DFT results

| formula | system | functional | remark | Ta segregation energy relative to the central layer of the film, negative for favorable segregation [eV per Ta] |
|---|---|---|---|---|
| free-standing ZrO₂ slab (parent phase: monoclinic P21/c, orientation: (1̄11), cation layers: 6) | bare faces, Ta/N codoping (1 Ta replacing Zr, 1 N replacing O) per 44 Å², in the outermost cation layer | PBEsol on r2SCAN+rVV10 geometries | the same calculation in r2SCAN+rVV10 missed its lab check | -0.391 |